Computed values

Within r2SCAN, tetragonal intermetallic HfCoGa₅ in #123 is found to have a density of 8.88 g/cm³, an energy above competing phases of -20 meV/atom, a cohesive energy of 3.96 eV/atom and a states at Fermi level of 0.32 per eV per atom.